Task: estimate the DFT (PBEsol) result for LuY3O6 (P3m1, trigonal).
Answer: theoretical Eg^dir 4.358 eV

Task: estimate the DFT (LDA) result for SnSi3Ge4 (P3m1).
Answer: mean atomic volume 22 Å3/atom

Task: estimate the DFT (PBEsol) result for Li3FrS2 (P-3m1, trigonal).
Answer: hole effective mass (harmonic mean over directions) 2.463 m_0, G_VRH 4.10 GPa, Young's modulus E in the Hill approximation 10.58 GPa, elastic constant C11 15.63 GPa and elastic constant C12 7.62 GPa

Q: What does hybrid DFT (HSE06) give for orthorhombic LaInO3 (Pnma) (-2.25% uniaxial strain along [100])?
A: The theoretical Eg^dir is 4.370 eV, the energy difference ΔE with respect to the unstrained lattice is 3.703 meV per atom and the uniaxial stress (+ tensile, − compressive) is -3.725 GPa.

Task: estimate the r2SCAN+rVV10 result for ZrSSe (P2_1/m, monoclinic).
Answer: min. optical phonon freq. at Γ (imag. as negative) 68.21 cm-1

Task: estimate the revTPSS result for SnHfO4 (I4_1/amd, tetragonal).
Answer: mean atomic volume 13 Å3/atom

Task: estimate the MACE-MPA-0 (machine-learned potential) result for Hg2Mg2SSe3 (P3m1, trigonal).
Answer: G_VRH 15.35 GPa, Young's modulus E in the Hill approximation 41.30 GPa, elastic constant C11 65.83 GPa, elastic constant C12 37.46 GPa, elastic constant C13 29.49 GPa and elastic constant C33 75.08 GPa

Q: What does PET-OMat-S (machine-learned potential) give for KNaCaSn (F-43m)?
A: The min. optical phonon freq. at Γ (imag. as negative) is 87.31 cm-1.

Q: What does rev-vdW-DF2 give for SnZnSe2 (R3m)?
A: The mean atomic volume is 28 Å3/atom.

Task: estimate the hybrid DFT (HSE06) result for YMgCa2 (P4mm, tetragonal).
Answer: theoretical band gap Eg 0.0 eV

Task: estimate the hybrid DFT (HSE06) result for ordered Ga0.5Al0.5N (R3m, rhombohedral) (-1% uniaxial deformation along [11-20]).
Answer: theoretical band gap Eg 4.0 eV

Task: estimate the PET-OMAD-S (machine-learned potential) result for Y2AlSi2 (Immm) (-0.5% biaxial strain in the (001) plane).
Answer: min. optical phonon freq. at Γ (imag. as negative) 129.7 cm-1